FeGa2O4 (space group Imma) / r2SCAN+U+rVV10 / ΔEf: -1.98 eV/atom
Sc8As3Se4 (space group C2/m) / r2SCAN meta-GGA / ΔEf: -1.61 eV/atom
La2FeO5 (space group P21/c) / HSE06 hybrid DFT / ΔEf: -2.76 eV/atom
AgIn (space group Pm-3m) / r2SCAN meta-GGA / ΔEf: 0.05 eV/atom
ordered CdTe0.2S0.8 (space group I-4m2) / HSE06 hybrid DFT / ΔEf: -0.71 eV/atom
tetragonal BiOBr (space group P4/nmm) / r2SCAN meta-GGA / ΔEf: -1.24 eV/atom [expt.: formation enthalpy = -297 kJ/mol]
ScFePd6 (space group Fm-3m) / r2SCAN meta-GGA / ΔEf: -0.49 eV/atom
Li2Nb4O11 (space group C2/c) / r2SCAN meta-GGA / ΔEf: -2.80 eV/atom
In15ReSe16S8 (space group P1) / r2SCANh / ΔEf: -0.61 eV/atom
Hf3Al2 (space group P42/mnm) / r2SCAN+rVV10 / ΔEf: -0.38 eV/atom
HfAuGa (space group P-6m2) / r2SCAN meta-GGA / ΔEf: -0.57 eV/atom
Bi3Nb12BO36 (space group Cm) / r2SCANh / ΔEf: -2.60 eV/atom
La2IrO6 (space group P212121) / r2SCAN meta-GGA / ΔEf: -2.46 eV/atom
K3Cu3As2 (space group R-3m) / r2SCAN+rVV10 / ΔEf: -0.38 eV/atom
CaGe2Cl6 (space group P21/c) / r2SCAN+rVV10 / ΔEf: -1.54 eV/atom
Sb2Te2S (space group R-3m) / r2SCAN+rVV10 / ΔEf: -0.19 eV/atom